Calculated properties

Formula & Space group & Functional & Result \\
\hline
Ag1 In2 Ir2 La5 & P4/mbm & r2SCAN & La 5d orbital occupancy per atom 2.1; mean energy of the filled lanthanum 5d states measured from the Fermi level -2.23 eV; La 4f orbital occupancy per atom 0.2; mean energy of the filled lanthanum 4f states measured from the Fermi level -1.99 eV; Ir 5d orbital occupancy per atom 7.9; mean energy of the filled iridium 5d states measured from the Fermi level -2.75 eV \\
Al1 Fe2 Ti1 & P4/mmm & r2SCAN & volume-normalized absorption cross section of a small nanosphere in water (400–700 nm) 12 μm²/μm³; volume-normalized absorption cross section of a small nanosphere in water (700–1350 nm) 5.8 μm²/μm³ \\
In3 Na3 S8 Sn1 & R-3m & r2SCAN & electron density-of-states effective mass 0.50 m₀; effective DOS N_c (T = 300 K) 9e+18 cm⁻³; energy offset of the second conduction band from the first 0.37 eV; hole mass 0.95 m₀; valence-band density-of-states effective mass 6.4 m₀; valence-band effective DOS at 300 K 4.1e+20 cm⁻³ \\
Co1 La6 Sn2 & Fm-3m & r2SCAN & imaginary dielectric function ε_2 (interband only) at 0.5 eV 70; imaginary dielectric function ε_2 (interband only) at 0.75 eV 56; imaginary dielectric function ε_2 (interband only) at 1 eV 29; imaginary dielectric function ε_2 (interband only) at 1.25 eV 29; imaginary dielectric function ε_2 (interband only) at 1.5 eV 21; imaginary dielectric function ε_2 (interband only) at 2 eV 16 \\
Au2 Ga3 Mg3 Pd1 & P-62m & r2SCAN & stiffness matrix element C11 159 GPa; stiffness matrix element C12 78.7 GPa; stiffness matrix element C13 74.5 GPa; stiffness matrix element C33 86.5 GPa; stiffness matrix element C44 43.1 GPa \\
SrCa4Al5Sn & P-6m2 & r2SCAN & stiffness matrix element C11 81.7 GPa; stiffness matrix element C12 27.8 GPa; stiffness matrix element C13 21.8 GPa; stiffness matrix element C33 83.9 GPa; stiffness matrix element C44 21.7 GPa \\
CdAlNpO6 & P-31c & r2SCAN & cell volume per atom 12.4 Å^3/atom \\
As1 Ca1 F1 Ru1 & P4/nmm & r2SCAN & imaginary dielectric function ε_2 (interband only) at 0.5 eV 2.2; imaginary dielectric function ε_2 (interband only) at 0.75 eV 4.8; imaginary dielectric function ε_2 (interband only) at 1 eV 4.6; imaginary dielectric function ε_2 (interband only) at 1.25 eV 4.8; imaginary dielectric function ε_2 (interband only) at 1.5 eV 4.6; imaginary dielectric function ε_2 (interband only) at 2 eV 13 \\
Ba2TiSe5 & P21/c & r2SCAN+rVV10 & Ba 5p orbital occupancy per atom 6.0; VBM-referenced center of mass of the occupied Ba 5p partial DOS -12.31 eV; Ti 3d orbital occupancy per atom 2.7; VBM-referenced center of mass of the occupied Ti 3d partial DOS -1.96 eV; Se 4p orbital occupancy per atom 4.8; VBM-referenced center of mass of the occupied Se 4p partial DOS -1.90 eV \\
Pd8 Pt1 V2 & C2/m & r2SCAN & site-resolved magnetic moment (V) 1.51 Bohr magnetons; site-resolved magnetic moment (Pt) -0.09 Bohr magnetons \\
CaPd4Ge2 & P42/mnm & r2SCAN & real relative permittivity (n² − k²) at 633 nm -11; Im(ε) at 633 nm 16 \\
Al7 Ta8 & P42/mnm & r2SCAN & CIELAB lightness L* 80; color coordinate a* 1; yellowness (b*) 1; colour coordinate C* (CIELAB) 2 \\